DFT results

Within r2SCAN+rVV10, Fe4Co5 in I4/mmm is found to have a largest local moment of 2.93 μB, a net magnetization of 2.38 T, an absolute spin polarisation at the Fermi level of 58 % and a lowest energy among non-FM spin configurations, referenced to FM of 225 meV per magnetic atom.